compound, case, theory, remark, result
an O vacancy with added 2 H near the interface of amorphous Al2O3 on amorphous InGaZnO4, 6.4 Å into the amorphous InGaZnO4 from interface 1, HISS, one site in one model; includes a wider rearrangement of the stack; not checked against measurements, "Eb relative to 2 free H atoms (positive if bound), EF at the CBM of a-InGaZnO4 5.50 eV"
O vacancy with 2 added H atoms near the amorphous HfO2/amorphous InGaZn4O7 interface, "6.7 Å deep in a-InGaZn4O7, measured from interface 1", DFT (r2SCAN), one site in one model; a lower structure may be missing; not checked against measurements, "energy required to remove 2 H as free atoms, with the charge staying at +2 4.51 eV"
In vacancy with 2 added H atoms near the amorphous Al2O3/amorphous In3GaZn2O8 interface, "2.3 Å deep in a-In3GaZn2O8, measured from interface 1", hybrid DFT (HSE06), one site in one model; includes a wider rearrangement of the stack; not checked against measurements, "energy required to remove 2 H as free atoms, with the charge staying at +2 9.32 eV; energy required to remove 2 H as free atoms, with the charge staying at -1 8.94 eV; energy released on binding 2 free H atoms, for EF = E_VBM of amorphous In3GaZn2O8 9.32 eV; Eb relative to 2 free H atoms (positive if bound), EF at the CBM of a-In3GaZn2O8 8.41 eV"
an O vacancy with added 2 H near the interface of amorphous HfO2 on amorphous InGa3Zn2O8, 0.1 Å into the amorphous HfO2 from interface 2, hybrid DFT (HSE06), one site in one model; the defect moves or rebonds away from this site; a lower structure may be missing; the passivant doesn't stay bonded at the defect; includes a wider rearrangement of the stack; not checked against measurements, "energy released on binding 2 free H atoms, for EF = E_VBM of amorphous InGa3Zn2O8 9.99 eV; Eb relative to 2 free H atoms (positive if bound), EF at midgap of a-InGa3Zn2O8 7.13 eV; Eb relative to 2 free H atoms (positive if bound), EF at the CBM of a-InGa3Zn2O8 4.27 eV"